With r2SCAN meta-GGA, we obtain for Y3NiSn3Ge2 (#189) a permittivity at 633 nm (ε1) of -2.0 and a permittivity at 633 nm (ε2) of 22.

With r2SCAN meta-GGA, we obtain for Sc2BiO (#129) a permittivity at 633 nm (ε1) of 6.9 and a permittivity at 633 nm (ε2) of 9.5.

With r2SCAN meta-GGA, we obtain for TmIr3B2 (#191) a permittivity at 633 nm (ε1) of 8.6 and a permittivity at 633 nm (ε2) of 16.

Calculations on Y8GaTe4Se3 (#166) with r²SCAN+rVV10 yield a permittivity at 633 nm (ε1) of -0.08 and a permittivity at 633 nm (ε2) of 6.5.

With r2SCAN meta-GGA, we obtain for Sc2CrAuC (#123) a permittivity at 633 nm (ε1) of 1.5 and a permittivity at 633 nm (ε2) of 14.

Calculations on LaRh2Pt (R-3m) with r2SCAN meta-GGA yield a permittivity at 633 nm (ε1) of -7.4 and a permittivity at 633 nm (ε2) of 28.

Calculations on Ba2Pt (#166) with r²SCAN+rVV10 yield a permittivity at 633 nm (ε1) of -1.4 and a permittivity at 633 nm (ε2) of 6.5.

With r2SCAN meta-GGA, we obtain for Ta6Ru5Pt (Immm) a permittivity at 633 nm (ε1) of 10 and a permittivity at 633 nm (ε2) of 25.

Calculations on Rh2InSi (Cmcm) with r2SCAN meta-GGA yield a permittivity at 633 nm (ε1) of 0.35 and a permittivity at 633 nm (ε2) of 16.

Calculations on ordered Mg0.8Zn0.2Pt3 (#123) with r2SCAN meta-GGA yield a permittivity at 633 nm (ε1) of -7.6 and a permittivity at 633 nm (ε2) of 24.

With r2SCAN meta-GGA, we obtain for NaAlGe (#129) a permittivity at 633 nm (ε1) of 19 and a permittivity at 633 nm (ε2) of 2.9.

Calculations on Sr2Cu2O5 (#55) with r2SCAN meta-GGA yield a permittivity at 633 nm (ε1) of 1.0 and a permittivity at 633 nm (ε2) of 11.

With r2SCAN meta-GGA, we obtain for RbAg5Se3 (#125) a permittivity at 633 nm (ε1) of 9.5 and a permittivity at 633 nm (ε2) of 3.4.

With r2SCAN meta-GGA, we obtain for WPt6Au (#123) a permittivity at 633 nm (ε1) of -10 and a permittivity at 633 nm (ε2) of 46.

Calculations on Pd4Au3Ga2 (#12) with r2SCAN meta-GGA yield a permittivity at 633 nm (ε1) of -8.2 and a permittivity at 633 nm (ε2) of 13.

Calculations on Sc3AsSe2 (#12) with r2SCAN meta-GGA yield a permittivity at 633 nm (ε1) of 2.3 and a permittivity at 633 nm (ε2) of 2.7.

With r2SCAN meta-GGA, we obtain for ScHf2Ru3 (#123) a permittivity at 633 nm (ε1) of 3.7 and a permittivity at 633 nm (ε2) of 23.

Calculations on VWRhPt (#47) with r2SCAN meta-GGA yield a permittivity at 633 nm (ε1) of 2.7 and a permittivity at 633 nm (ε2) of 42.

Calculations on Tl2BiSbS4 (#74) with r²SCAN+rVV10 yield a permittivity at 633 nm (ε1) of 21 and a permittivity at 633 nm (ε2) of 12.

Calculations on CaAlGe (#187) with r2SCAN meta-GGA yield a permittivity at 633 nm (ε1) of 11 and a permittivity at 633 nm (ε2) of 13.

With r2SCAN meta-GGA, we obtain for VMoB (#62) a permittivity at 633 nm (ε1) of 3.2 and a permittivity at 633 nm (ε2) of 27.

With r2SCAN meta-GGA, we obtain for Y3PdPt2In3 (#189) a permittivity at 633 nm (ε1) of 3.9 and a permittivity at 633 nm (ε2) of 17.

With r²SCAN+U, we obtain for Na3Mn4F12 (#204) a permittivity at 633 nm (ε1) of 1.2 and a permittivity at 633 nm (ε2) of 0.04.

With r2SCAN meta-GGA, we obtain for Y3MgPt12 (#123) a permittivity at 633 nm (ε1) of 13 and a permittivity at 633 nm (ε2) of 21.